Formula  Symmetry  System  experiment  Theory  Remark  Result
tetragonal CaNi₂O₄  I4₁/a, tetragonal  +1.2% equibiaxial strain in (001)  -  DFT-PBEsol  -  εzz (z normal to the (001) plane) -0.647 %
cubic CoCu  Pm3̄m, cubic  -  -  MACE-MPA-0 (machine-learned potential)  -  energy relative to the P6̄m2 phase 136.8 meV per atom
GeSe  -  sheet, +3% biaxial strain in its plane  -  RPBE  doubtful: it relaxed to a cell whose proportions differ from the given one's by over 8%  frequency of the lowest Γ-point optical mode (negative values denote imaginary frequencies) 71.00 1/cm
SnGeTe2  Fd-3m  -  -  PET-OMAD-S (machine-learned potential)  -  cell volume per atom 28.2 Å³ per atom
Pb2ZrCrO6  Pmm2  -  -  PBE+U  -  maximum site-projected spin moment 2.110 Bohr magnetons
monoclinic PbCdI₄  P2/m, monoclinic  -  -  GLLB-SC  -  calculated band gap Eg 3.15 eV
face-centered cubic Ir  -  -  melting point = 2454 °C (fcc)  DFT-r2SCAN  -  D(E) averaged from about 0.2 eV below to about 0.2 eV above EF 0.904 states/eV per atom; mean Fermi velocity ⟨vF⟩ 7.981 10⁵ m/s; melting point 2362 K
rhombohedral TiBiRu₂O₆  R3, rhombohedral  -  -  DFT-PBE  -  total DOS at the Fermi energy 1.091 states/eV per atom
hexagonal MoAg  P6̄m2, hexagonal  -  -  DFT-r2SCAN  -  D(E) averaged from about 0.2 eV below to about 0.2 eV above EF 0.709 states/eV per atom; mean Fermi velocity ⟨vF⟩ 6.236 10⁵ m/s
orthorhombic Ni₂Ge  Pnma, orthorhombic  -  formation enthalpy = -111 kJ/mol  DFT (LDA)  -  formation energy from the elements -0.34 eV atom⁻¹
rhombohedral ScSbSe₂Te  R3m, rhombohedral  -  -  PBE+D3(BJ)  -  lattice parameter along the a axis 3.983 Å; length of lattice vector c 28.63 Å; ρ_calc 5.728 g/cm^3; mean nearest-neighbour distance 2.791 Å; distance from tellurium to the closest atom in its first coordination shell 2.837 Å; longest Te bond length in the first coordination shell 2.837 Å
tetragonal RuNiAl₂  P4/mmm, tetragonal  -  -  MACE-MPA-0 (machine-learned potential)  -  elastic constant C44 130.8 GPa; Poisson's ratio (Voigt–Reuss–Hill average) 0.261; polycrystalline longitudinal sound velocity 6.974 km s⁻¹; aggregate shear-wave velocity VS 3.969 km s⁻¹; Debye temperature ΘD from the average sound velocity 561.2 K
Sr3Ca3Au2ZnHg  Amm2  +2.4% biaxial strain in the (001) plane  -  PET-OMAD-S (machine-learned potential)  -  cell volume per atom 30.6 Å³ per atom
NbOSe  -  sheet  -  DFT-r2SCAN  doubtful  vacuum work function 5.45 eV
tetragonal ordered PbSe₀.₅Te₀.₅  P4mm, tetragonal  -1% strain applied along the [001] axis  -  DFT-r2SCAN  -  cell volume per atom 32.4 Å³ per atom
rhombohedral Y₂ZnO₄  R3m, rhombohedral  -  -  DFT-HSE06  -  calculated band gap Eg 3.83 eV
monoclinic Ga₂NbSbO₈  Cm, monoclinic  lattice parameters set to Al₂NbSbO₈ values  -  DFT-r2SCAN  without LO-TO splitting  ω_max(Γ) 996 1/cm
rhombohedral ordered ZnSe₀.₄Te₀.₆  R3m, rhombohedral  -2.4% equibiaxial strain in (0001)  -  MACE-MPA-0 (machine-learned potential)  -  ΔE vs. the undeformed cell 10.09 meV per atom; average in-plane stress (σxx + σyy)/2 (tensile > 0) -2.525 GPa
Ga3AlPAs3  Amm2  +1.6% uniaxial strain along [010]  -  DFT (LDA)  -  calculated band gap Eg 0.81 eV
orthorhombic La₃ScO₆  Amm2, orthorhombic  -  -  DFT-r2SCAN  doubtful: it includes the strain energy of another functional's geometry  formation energy from the elements -3.76 eV atom⁻¹
orthorhombic BaBiO₂Cl  Cmcm, orthorhombic  -1% equibiaxial strain in (001)  -  PET-OMat-S (machine-learned potential)  without LO-TO splitting  ω_max(Γ) 545 1/cm
monoclinic ordered GeSe₀.₃₇₅Te₀.₆₂₅  Cm, monoclinic  +1.5% equibiaxial strain in (001)  -  DFT-PBEsol  -  ΔE vs. the undeformed cell 2.284 meV per atom; average in-plane stress (σxx + σyy)/2 (tensile > 0) 1.085 GPa
ordered SnS₀.₂₅Te₁.₇₅  -  sheet  -  DFT-PBE  -  D(E) averaged from about 0.2 eV below to about 0.2 eV above EF 0.393 states/eV per atom
SnSiO4  P21  +0.75% uniaxial strain along [001]  -  MACE-MPA-0 (machine-learned potential)  -  ΔE vs. the undeformed cell 0.113 meV per atom; stress along the uniaxial loading direction (positive for tension) 0.265 GPa
orthorhombic Pb₂YTaF₁₂  C222, orthorhombic  -  -  DFT-PBEsol  doubtful  average electron effective mass 4.02 mₑ
cubic Ba₂NiWO₆  Fm3̄m, cubic  -  -  LDA+U  -  magnetic moment 0.20 μ_B/atom
PbAl2HfO6  I-42m  -  -  rVV10  -  cell volume per atom 10.7 Å³ per atom
Hf5NbC3N3  P3m1  -  -  MACE-MPA-0 (machine-learned potential)  -  formation energy from the elements -1.37 eV atom⁻¹
TaNbC2  C2/m  -  -  DFT-PBEsol  -  formation energy from the elements -0.67 eV atom⁻¹
tetragonal SrCu₂S₂  I4/mmm, tetragonal  -  -  PBE0  -  calculated minimum direct band gap 2.873 eV
trigonal ordered CuIn₀.₅Al₀.₅O₂  P3̄m1, trigonal  +0.8% equibiaxial strain in (0001)  -  DFT-PBE  -  calculated minimum direct band gap 1.376 eV
hexagonal InGaO₃  P6₃/mmc, hexagonal  -  -  DFT-PBE  -  bulk modulus 167 GPa